DFT results

RuO4 adsorbed on single-layer WS2 without a substrate, non-dissociative adsorption, θ = 0.72 nm⁻²
functional: r²SCAN+rVV10
d_min(Ru_ads···S_surf), nonbonded: 3.79 Å
largest change in d(Ru–O) from the free to the adsorbed molecule: 0.004 Å